Compound  Method  Remark  Result
zirconium tritelluride (001) [P2₁/m] on a Pd₇Se₂(001) [P2₁/c] substrate  r²SCAN+rVV10  -  interfacial work of separation 1.17 J/m²; shortest distance across the interface 2.62 Å; contact potential difference Φ(ZrTe₃) − Φ(Pd₇Se₂) 0.02 eV
R-3m PdCoO2(01-12) on R-3m CuRhO2(10-11)  r²SCAN+rVV10  this method failed a lab check: work of separation  interfacial work of separation 1.74 J/m²
platinum silicide (101) [Pnma] on a barium trisulfide (101) [P-42₁m] substrate  r²SCAN+rVV10  this method failed a lab check: work of separation  interfacial work of separation 1.18 J/m²
P-4m2 AlInP2(112) [zincblende (110)] on C2/c MgGeO3(010)  r²SCAN+rVV10  -  interfacial work of separation 0.83 J/m²; shortest distance across the interface 1.83 Å; interface dipole barrier 0.25 eV
indium nitride (11-20) [P6₃mc] on an AlInP₂(100) [P-4m2] [zincblende (110)] substrate  r²SCAN+rVV10  -  interfacial work of separation 1.83 J/m²; shortest distance across the interface 1.78 Å; interface dipole barrier -1.14 eV
magnesium ditelluride (100) [Pa-3] on an osmium diantimonide (101) [Pnnm] substrate  r²SCAN+rVV10  -  interfacial work of separation 1.04 J/m²; shortest distance across the interface 2.67 Å; interface dipole barrier -0.07 eV
rhodium silicide (100) [P2₁3] on a chromium(100) [Im-3m] substrate  r²SCAN+rVV10  -  interfacial work of separation 2.66 J/m²; shortest distance across the interface 2.48 Å; contact potential difference Φ(RhSi) − Φ(Cr) 0.79 eV
R-3m Bi(01-12) on R-3m Ba3P2O8(0001)  r²SCAN+rVV10  this method failed a lab check: work of separation  interfacial work of separation 0.32 J/m²